First-principles data

Compound  Space group  Theory  Result
Sb4Se3S3  Pmc21  HSE06 with spin–orbit coupling  900 K conductivity-to-relaxation-time ratio (undoped) 0.0023 ×10¹⁸ per Ω m s
Al$_{5}$C$_{3}$N  P6$_{3}$/mmc, No. 194  r2SCAN  binding energy E$_{b}$ of the Frohlich hole polaron 174 meV; large-polaron binding energy for electrons 64 meV